Calculated properties

- cubic Mn-I boracite (Mn₃B₇O₁₃I): r2SCAN+U (remark: without LO-TO splitting) top zone-centre optical mode 1221 1/cm
- TiS [P-6m2], holes: r2SCAN + SOC (remark: The undoped crystal's own electrons and holes change the coefficient by 10 μV/K or more up to 10²⁰ per cm³ at 300 K, up to 10²¹ at 600 K and up to 10²¹ at 900 K, and the second set's often at heavier doping and lower temperature too. Those values hang on the overlap, and on giving electrons and holes the same relaxation time. r2SCAN can close a real gap. HSE06 gives these bands no gap) maximum S²σ/τ at 300 K 5.2 ×10¹⁰ W/(m K² s), maximum S²σ/τ at 600 K 15 ×10¹⁰ W/(m K² s), maximum S²σ/τ at 900 K 25 ×10¹⁰ W/(m K² s)
- Cs₂PtI₆ [Fm3̄m], holes: r2SCAN + SOC (remark: The undoped crystal's own electrons and holes change the coefficient by 10 μV/K or more up to 10¹⁹ per cm³ at 600 K and up to 10²⁰ at 900 K, and the second set's often at heavier doping and lower temperature too. Those values, of which some even have their sign reversed, hang on the gap, and on giving electrons and holes the same relaxation time. r2SCAN usually makes a gap too narrow. HSE06 gives these bands a gap of 1.04 eV) maximum PF/τ at 300 K with a Seebeck coefficient of at least 100 μV/K in magnitude 11 ×10¹⁰ W/(m K² s)
- TaCl₄ [C2/m]: r2SCAN+rVV10 tantalum phonon band centre 140 1/cm, chlorine phonon band centre 208 1/cm
- scheelite CaWO₄, n-type conduction: r2SCAN + SOC thermopower at 300 K for a doping level of 1e+18 cm⁻³ -674 uV/K, thermopower at 300 K for a doping level of 1e+19 cm⁻³ -476 uV/K, thermopower at 300 K for a doping level of 1e+20 cm⁻³ -282 uV/K, thermopower at 300 K for a doping level of 1e+21 cm⁻³ -122 uV/K
- BaSc₂(SeO₃)₄ [P1̄], holes: HSE06 + SOC thermopower at 300 K for a doping level of 1e+18 cm⁻³ 603 uV/K, thermopower at 300 K for a doping level of 1e+19 cm⁻³ 406 uV/K, thermopower at 300 K for a doping level of 1e+20 cm⁻³ 220 uV/K, thermopower at 300 K for a doping level of 1e+21 cm⁻³ 88 uV/K
- CuAu-ordered CuAlSe2 [P-4m2]: r2SCAN + SOC intrinsic thermopower at 900 K -486 uV/K
- KNaLaNbO5 [P4/nmm], at 300 K: r2SCAN median mean free path of heat carriers 30 nm, median group velocity of heat-carrying phonons 2.5 km s⁻¹, median τ_ph (heat carriers) 7.5 ps